[GGA-PBEsol] Zn₇Se₆Te (Imm2, orthorhombic): lattice constant a = 4.032 Å, lattice parameter b = 28.21 Å, unit-cell parameter c = 5.684 Å
[HSE] tetragonal Pt₃Al (P4/mbm, tetragonal): density of states within about 0.4 eV of the Fermi energy = 0.407 states/eV per atom
[DFT-LDA] CuMnSnSe₄ (Imma, orthorhombic): density of states within about 0.4 eV of the Fermi energy = 0.392 states/eV per atom, spin polarization P close to the Fermi level = 21.12 %, maximum spin magnetic moment on a single atom = 3.584 μ_B
[GGA-PBEsol] (112̄0) MnFe₂Ni surface (P3m1, trigonal), 3.7 Å thick film (remark: doubtful: the cells may differ in a second way, such as a distortion that only some of them made, so their differences needn't come from the stated change): E_surf = 2.96 J m⁻²
[r²SCAN] MgLa₂GeO₆ (R3̄, rhombohedral), Zr on the La site, site fraction 1/6: lattice constant a = 5.504 Å, unit-cell parameter c = 13.32 Å, average nearest-neighbor distance at the 3-coordinate dopant site = 2.210 Å, ΔV/V (per-atom volumes) = -0.737 %
[HSE] Ir₂AuTe₄ (Fd3̄m, cubic), I on the Te site, site fraction 1/32: density of states within about 0.4 eV of the Fermi energy = 0.300 states/eV per atom
[HSE] CuInHfO4 (Pmc21): density of states within about 0.4 eV of the Fermi energy = 0.119 states/eV per atom
[DFT-LDA] Mo₃Ir (Pm3̄n, cubic), Pd on the Ir site, site fraction 1/8 (remark: doubtful: it includes the strain energy of another functional's geometry): ΔE_sub = 0.64 eV
[HSE] Mg2Sc3Cu (P4/mmm), Li substituting for Mg, 1 in 8: ΔE_sub = 0.58 eV
[r²SCAN] V₁₁Fe (C2/m, monoclinic), neutral vanadium-site vacancy (site 2 of 5), 24 atoms per supercell: density of states within about 0.4 eV of the Fermi energy = 1.275 states/eV per atom
[GGA-PBEsol] (010) ordered In₀.₂₅Al₀.₇₅Sb surface (Cm, monoclinic), 11.1 Å thick film: E_vac − E_CBM = 4.30 eV
[BLYP] BaPdSn (P2₁3, cubic), neutral Pd-site vacancy, 24 atoms per supercell: density of states within about 0.4 eV of the Fermi energy = 0.436 states/eV per atom
[GGA-PBEsol] (010) SrBiO₂Cl surface (P2₁/m, monoclinic), 8.4 Å thick film: E_vac − E_CBM = 2.26 eV
[GGA-PBEsol] (112̄0) Au₂SnSb surface (R3m, rhombohedral), 4.1 Å thick film: mean NN distance = 2.683 Å, film thickness measured between the outermost atomic centers = 3.088 Å, shortest interatomic distance = 2.675 Å
[r²SCAN] Nb2C (Pnma), (010) surface, 7.7 Å film: E_surf = 3.20 J m⁻²
[SevenNet-0 (machine-learned potential)] Pd5AuCu4 (Amm2): K0 = 157 GPa
[r²SCAN] CdHg2Se2Te (Cmc21), (100) surface, 13.2 Å film: E_vac − E_CBM = 4.56 eV
[PET-OMat-S (machine-learned potential)] Ru₃Co₆Cu₅ (P3m1, trigonal): K0 = 177 GPa
[GGA-PBEsol] (010) KAuSe surface (Cmcm, orthorhombic), 8.1 Å thick film: ionization potential (IP) = 4.51 eV
[vdW-DF2] MnCrF₅ (C2/c, monoclinic), Cd on the Cr site, dopant: Cd, 16.7%: calculated largest spacing between adjacent energy levels near the Fermi level = 0.852 eV, calculated E_gap (HOMO-LUMO) = 0.000 eV
[r²SCAN+SOC] Y2RuIn3 (P63/mmc) (remark: doubtful: it includes the strain energy of another functional's geometry): E_f = -0.51 eV per atom
[r²SCAN+rVV10] TaWV₂S₈ (Pmm2, orthorhombic), Al on the vanadium site (site 1 of 2), site fraction 1/4 (remark: doubtful): ΔE_sub = 2.16 eV
[HSE] CoMg₃In (P4/mmm, tetragonal): calculated band gap = 0.00 eV
[PET-OMat-S (machine-learned potential)] CoPtNi₂Al₄ (P4mm, tetragonal) (remark: without LO-TO splitting): highest Γ-point phonon frequency = 359 cm-1